| compound | case | theory | remark | result |
|---|---|---|---|---|
| splitting of chemisorbed SiHOH into adsorbed SiOH and a hydrogen adatom on Si-terminated MoSi₂(112) with the tetragonal structure | - | harmonic transition-state theory on RPBE//rev-vdW-DF2 | the surface itself rearranges | base-10 logarithm of the per-site reverse rate constant in s⁻¹ at 300 °C and unit coverages 4.3 |
| AlHCl₂(ads) → AlCl₂(ads) + H(ads) on the Ir(111) surface | - | harmonic transition-state theory on r2SCAN+rVV10//rev-vdW-DF2 | the same calculation in rev-vdW-DF2 missed its lab check on barriers | base-10 logarithm of the per-site reverse rate constant in s⁻¹ at 300 °C and unit coverages 12.6; log10 of the reactive uptake coefficient per gas-surface collision at T = 300 °C 0.0 |
| the reaction MoO2(NH)Br* → MoO2Br* + NH* on Mo/N-terminated β-Mo2N(001) | - | harmonic transition-state theory on optB88-vdW//rev-vdW-DF2 | the same calculation in rev-vdW-DF2 missed its lab check on barriers | base-10 logarithm of the per-site reverse rate constant in s⁻¹ at 300 °C and unit coverages 4.4 |
| reaction Cu(cyclo[CH2CH2CHCHCH2CHCHCH])(hfac)* → Cu(hfac)* + cyclo[CH2CH2CHCHCH2CHCHCH]* on Al-terminated θ-CuAl2(001) | hfac: hexafluoroacetylacetonate | harmonic transition-state theory on RPBE//rev-vdW-DF2 | the saddle has no imaginary mode on a rigid slab; further bonds break past the saddle | base-10 logarithm of the per-site reverse rate constant in s⁻¹ at 300 °C and unit coverages -1.6 |
| SiBrCH₃(ads) → CH₃(ads) + SiBr(ads) on C54-phase TiSi₂(111) with Si termination | - | harmonic transition-state theory on rev-vdW-DF2 | this method missed its lab check on barriers; a lower minimum than the products' lies just after the saddle | base-10 logarithm of the per-site reverse rate constant in s⁻¹ at 300 °C and unit coverages 4.8 |
| breakdown of CCN already adsorbed on Co/Si-terminated CoSi(100) into CN* and adsorbed C | - | harmonic transition-state theory on rev-vdW-DF2 | this method missed its lab check on barriers; the surface itself rearranges | base-10 logarithm of the per-site reverse rate constant in s⁻¹ at 300 °C and unit coverages 4.4 |
| splitting of chemisorbed WO₂Cl₂ into adsorbed WOCl₂ and an oxygen adatom on Si-terminated WSi₂(112) with the tetragonal structure | - | harmonic transition-state theory on r2SCAN+rVV10//rev-vdW-DF2 | the same calculation in rev-vdW-DF2 missed its lab check on barriers; the surface itself rearranges; an earlier saddle may be higher; it probably has a faster way to split | base-10 logarithm of the per-site reverse rate constant in s⁻¹ at 300 °C and unit coverages 2.1 |
| the reaction SiHI2* → SiI2* + H* on Co/Si-terminated CoSi2(110) | - | harmonic transition-state theory on rev-vdW-DF2 | this method missed its lab check on barriers; an adsorbate has partly split | base-10 logarithm of the per-site reverse rate constant in s⁻¹ at 300 °C and unit coverages 10.4 |
| elementary step CH₃CHCH₂* + O* → CH₂CHCH₂* + OH* on Cu(111) | - | harmonic transition-state theory on rev-vdW-DF2 | this method missed its lab check on barriers | base-10 logarithm of the per-site reverse rate constant in s⁻¹ at 300 °C and unit coverages 7.7 |
| dissociation of adsorbed MoO₂Cl₂ into adsorbed MoOCl₂ and O on O-precovered Mo(110) (6.2 O atoms per nm²) | slab area 1.12 × 10⁻¹⁴ cm² per cell | harmonic transition-state theory on r2SCAN+rVV10//rev-vdW-DF2 | the same calculation in rev-vdW-DF2 missed its lab check on clean surfaces' barriers; the layer rearranges into a higher form than its reference, and a lower one may exist; an adsorbed state may be short-lived | base-10 logarithm of the per-site reverse rate constant in s⁻¹ at 300 °C and unit coverages 7.1 |
| reaction Nb(N(CH3)2)* + H* → Nb* + HN(CH3)2* on Si-terminated NbSi2(10-12) | - | harmonic transition-state theory on rev-vdW-DF2 | this method missed its lab check on barriers; the surface itself rearranges | base-10 logarithm of the per-site reverse rate constant in s⁻¹ at 300 °C and unit coverages 6.1 |
| reaction CH₃CH(CH₃)O* + N₂H₄* → CH₃CH(CH₃)OH* + NH₂NH* on the N/Ti-terminated TiN(100) surface | - | harmonic transition-state theory on RPBE//rev-vdW-DF2 | - | base-10 logarithm of the per-site reverse rate constant in s⁻¹ at 300 °C and unit coverages 12.2 |
| the reaction ring-C5* → CCCCC* on Rh(211) | ring-C5: a ring of bare carbon atoms | harmonic transition-state theory on optB88-vdW//rev-vdW-DF2 | the same calculation in rev-vdW-DF2 missed its lab check on barriers | log10 of the reverse rate constant in s⁻¹ at 300 °C -3.3 |
| reaction EtCpH* → (EtCp)* + H* on Ru/Si-terminated CsCl-type RuSi(110) | EtCpH: 1-ethylcyclopentadiene | harmonic transition-state theory on RPBE//rev-vdW-DF2 | - | base-10 logarithm of the per-site reverse rate constant in s⁻¹ at 300 °C and unit coverages 8.6; log10 of the reactive uptake coefficient per gas-surface collision at T = 300 °C -13.9 |
| Al(CH₃)₂(ads) + TiF₄(ads) → Al(CH₃)₂F(ads) + TiF₃(ads) on Al-terminated γ-TiAl(110) | - | harmonic transition-state theory on RPBE//rev-vdW-DF2 | may include the slab's own magnetism | base-10 logarithm of the per-site reverse rate constant in s⁻¹ at 300 °C and unit coverages 9.6 |
| Si transfer from adsorbed SiCH₂CHCH₂ to the Ni/Si-terminated NiSi(111) surface to give CH₂CHCH₂* and Si* | - | harmonic transition-state theory on rev-vdW-DF2 | this method missed its lab check on barriers | base-10 logarithm of the per-site reverse rate constant in s⁻¹ at 300 °C and unit coverages 4.3 |